Calculated properties

crystal  symmetry  functional  result
Ag1 Ce2 Cs3 S6  C2/m  r2SCAN+SOC  r²SCAN bandgap including SOC 0.83 eV
SrIr4B4  P42/n  DFT-r2SCAN  Ir 5d PDOS per atom integrated over occupied states 7.9; occupied Ir 5d band center relative to the Fermi level -3.98 eV; B 2p PDOS per atom integrated over occupied states 2.5; occupied B 2p band center relative to the Fermi level -5.16 eV